DFT results

We ran LDA on rhombohedral Zn2Cd2S3Te (R3m) (under biaxial strain of -2% in the (0001) plane) and found that its strain energy is 6.575 meV per atom and its half-trace of the in-plane stress tensor (compression negative) is -2.307 GPa.